| crystal | system | functional | remark | result |
|---|---|---|---|---|
| Si substituting for Al at the Σ3 (112)[1-10] symmetric tilt grain boundary in CsCl-type IrAl | one solute atom per 0.88 nm² | PBEsol | not checked against measurements | E_seg,min (from a substitutional site in bulk IrAl, negative if bound) -0.45 eV |
| Ir substituting for Al at the metastable form of the coincidence interface of IrAl(110) with O-terminated α-quartz SiO2(0001) | substituting for Al 3.6 Å from the interface plane, one antisite atom per 1.27 nm², matched at 10:6 surface cells, rotated by 0°, SiO2 strained by 1.4% and -0.6% | r²SCAN | not checked against measurements; an idealized interface, with no sites tried inside the SiO2; the partner has distorted; the clean interface may be only metastable; the host has moments that may be an artifact | energy change on moving the solute from a substitutional site in bulk IrAl to the segregation site -0.72 eV |